| compound | symmetry | system | method | result |
|---|---|---|---|---|
| Ir$_{3}$V$_{2}$Zn | P4/mmm, tetragonal | $\mathrm{Al_{Zn}}$, 1 of 4 replaced | r2SCAN+D3(BJ) | substitutional energy -1.30 eV |
| OTi$_{5}$ | C2/c, monoclinic | - | MACE-MPA-0 (machine-learned potential) | VRH shear modulus G 42.97 GPa; Hill Young's modulus E$_{H}$ 116.1 GPa; isotropic Poisson ratio (VRH) 0.351; v$_{L}$ (polycrystal) 6.262 km s⁻¹; polycrystalline transverse sound velocity 3.003 km s⁻¹; Debye temperature Θ$_{D}$ from the average sound velocity 409.2 K |
| MgMoZr$_{2}$ | P4/mmm, tetragonal | - | PET-MAD-S 1.6 (machine-learned potential) | lowest ω$_{opt}$(Γ) (< 0 if imaginary) 94.52 cm^-1 |
| AuGe$_{2}$Zr | P4/mmm, tetragonal | - | HSE06 | D(E) averaged from about 0.4 eV below to about 0.4 eV above E$_{F}$ 0.343 states/eV per atom |
| Ge$_{3}$Se$_{2}$Te(010) | P2$_{1}$/m, monoclinic | 10.1 Å thick layer | PBEsol | specific surface energy 0.36 J/m^2 |
| Al$_{2}$B$_{5}$N$_{7}$ | C2, monoclinic | $\mathrm{Pb_{Al}}$, 1 of 6 replaced | HSE06 | theoretical widest DOS gap near the Fermi level E$_{F}$ 3.284 eV; theoretical E$_{gap}$ (HOMO-LUMO) 0.952 eV; total spin magnetic moment of the cell 1 μ_B; largest atomic spin magnetic moment 0.169 μ_B |
| In$_{2}$Pd$_{3}$Zn(110) | P4/mmm, tetragonal | 11.2 Å thick layer | WC | WF 4.48 eV |
| S$_{5}$SeZn$_{6}$ | Pm, monoclinic | - | HSE06 | theoretical widest DOS gap near the Fermi level E$_{F}$ 3.029 eV; theoretical E$_{gap}$ (HOMO-LUMO) 3.029 eV |